Simulation summary

Calculations on the initial uptake of tetrakis(tert-butoxo)hafnium with no inhibitor on bare Cu(111) versus amorphous Si3N4 with 4.3 F and 4.3 NH per nm² (precursor at 10 Pa) with transition-state theory on optB88-vdW//r2SCAN+rVV10 (no better than guessing on published processes) (remark: r2SCAN+rVV10 missed its lab check on sticking probabilities; first steps on ideal surfaces, not a film's selectivity; one patch of a glass that a learned potential made; the limits are for a further step that takes 1 s or no time; the slab has a lower form; this approach missed its lab check on selectivity) yield a log10(r_Cu(111) / r_F-Si3N4), lower limit, at 250 °C of -3.0, a log10(r_Cu(111) / r_F-Si3N4), lower limit, at 350 °C of -4.2, an upper limit of log10[r(Cu(111))/r(F-terminated Si3N4)] at 250 °C of 0.0 and an upper limit of log10[r(Cu(111))/r(F-terminated Si3N4)] at 350 °C of 0.2.